Calculated properties

At the HSE06 (relaxed in HSE06) + transition-state theory with r2SCAN prefactors level, H interstitial in an amorphous In-La mixed oxide (In:La = 5:1 by moles of metal) (mean value over the sites) (remark: a learned potential made the glass; not checked against measurements) shows a log10 rate constant (s⁻¹) at 100 °C for M–H → M′–H transfer over the lowest barrier, q = -1 of 5.3, a log10 rate constant (s⁻¹) at 250 °C for M–H → M′–H transfer over the lowest barrier, q = -1 of 7.5 and a log10 rate constant (s⁻¹) at 400 °C for M–H → M′–H transfer over the lowest barrier, q = -1 of 8.7.
According to HSE06 + transition-state theory with r2SCAN prefactors, H interstitial in 3:1:2 (In:Hf:Zn) amorphous In-Hf-Zn oxide (mean value over the sites) (remark: a learned potential made the glass; not checked against measurements; in r2SCAN it would probably ionise first at some sites) has a log10 rate constant (s⁻¹) at 100 °C for M–H → M′–H transfer over the lowest barrier, q = -1 of 0.4, a log10 rate constant (s⁻¹) at 250 °C for M–H → M′–H transfer over the lowest barrier, q = -1 of 4.0 and a log10 rate constant (s⁻¹) at 400 °C for M–H → M′–H transfer over the lowest barrier, q = -1 of 6.0.
At the DD-PBE0 + transition-state theory with r2SCAN prefactors level, interstitial Cl in amorphous In-Ga-Zn oxide (In:Ga:Zn = 2:2:1) (mean over sites) (remark: a learned potential made the glass; not checked against measurements; a lower hop is often missed; one hop doesn't show how mobile it is) shows a log₁₀ of the minimum-barrier Cl site-to-site hop rate (per s), charge -1, at 100 °C of -6.7, a log₁₀ of the minimum-barrier Cl site-to-site hop rate (per s), charge -1, at 250 °C of -1.2 and a log₁₀ of the minimum-barrier Cl site-to-site hop rate (per s), charge -1, at 400 °C of 1.8.
According to r2SCAN + transition-state theory, interstitial H in amorphous Ga-Sn oxide (Ga:Sn = 1:1) (mean over sites) (remark: a learned potential made the glass; not checked against measurements) has a log10(k/s⁻¹) for the lowest-barrier proton transfer between O atoms at 100 °C, q = +1 of 5.6, a log10(k/s⁻¹) for the lowest-barrier proton transfer between O atoms at 250 °C, q = +1 of 7.7 and a log10(k/s⁻¹) for the lowest-barrier proton transfer between O atoms at 400 °C, q = +1 of 8.9.
According to HISS + transition-state theory with r2SCAN prefactors, an O vacancy in amorphous In-Al-Zn oxide (In:Al:Zn = 3:1:2) (mean over sites) (remark: a learned potential made the glass; not checked against measurements; leaves out hops that are too fast for the theory, which lowers the mean) has a log10 rate constant (s⁻¹) at 400 °C for the lowest-barrier vacancy migration step, q = +2 of 7.7.